Calculated properties

| Compound | Symmetry | System | Theory | Calculated largest Eg near the Fermi energy [eV] | Calculated E_gap (HOMO-LUMO) [eV] |
|---|---|---|---|---|---|
| Fe₂Ge₃ | No. 116 | Si_Ge (5-fold site), site fraction 1/24 | HSEsol | 0.623 | 0.623 |